Simulation summary

* Sb₄AsTe₇ (space group P-3m1), Cl_Te (site 4 of 4), dopant: Cl, 14.3%: HSE06+D3(BJ) electronic DOS in a window of about ±0.4 eV centered on the Fermi energy 0.298 states/eV per atom